Computed values

Formula  Case  Functional  Remark  log₁₀ of the equilibrium fractional surface coverage of the undissociated molecule at 250 °C, reactions excluded
amorphous SiO₂ with 4.1 OH/nm²  H2O adsorbed on a full inhibitor layer of (dimethylamino)trimethylsilane (bound by SiMe3(NMe2) + H* → SiC3H9* + C2H7N; 2.8 per nm²), at a gas pressure of 10 Pa, in a 1.45 nm² simulation cell  transition-state theory on optB88-vdW//r2SCAN+rVV10  r2SCAN+rVV10 missed its lab check on layers' densities and losses; one patch of a glass that a learned potential made; the slab has a lower form  -6.2